Q: What does PBE give for CuPt-ordered Ga₂PAs?
A: The lowest Γ-point phonon frequency excluding acoustic modes (imaginary reported as negative) is 69.13 cm⁻¹.